| compound | space group | system | functional | remark | formation energy [eV] |
|---|---|---|---|---|---|
| trigonal Ga$_3$Al$_3$N$_4$As$_2$ | P3m1 | neutral missing N atom (site 4 of 4), 36-atom supercell, referenced to the pure elements | DFT-LDA | doubtful: it includes the strain energy of another functional's geometry | 2.95 |
| tetragonal LiRaAgAs$_2$ | I$\bar{4}$m2 | neutral Ag-on-Li antisite, 25-atom supercell, referenced to the pure elements | GGA-PBEsol | - | 1.12 |
| Ag3GeS4 | Pmn21 | neutral S vacancy (site 2 of 3), 32-atom cell, from the pure elements | HSE | doubtful: it includes the strain energy of another functional's geometry | -0.06 |
| KCrS2 | R3m | neutral O interstitial, 28-atom cell, from the pure elements | HSE | doubtful: it includes the strain energy of another functional's geometry | -0.92 |
| Au7GaSn2Sb2 | I4/mmm | neutral Au vacancy (10-fold site), 24-atom cell, from the pure elements | SevenNet-0 (machine-learned potential) | - | -0.23 |
| tetragonal ZrMoAl$_6$ | P4/mmm | neutral missing Mo atom, 32-atom supercell, referenced to the pure elements | vdW-DF-cx | doubtful: it includes the strain energy of another functional's geometry | 1.35 |
| trigonal TiNbGaC | P$\bar{3}$m1 | neutral Nb-on-Ga antisite, 32-atom supercell, referenced to the pure elements | GGA-PBEsol | - | 1.94 |
| LiLuTe2 | P-3m1 | neutral Te vacancy, 36-atom cell, from the pure elements | PBEsol+D3(BJ) | doubtful: it includes the strain energy of another functional's geometry | 4.49 |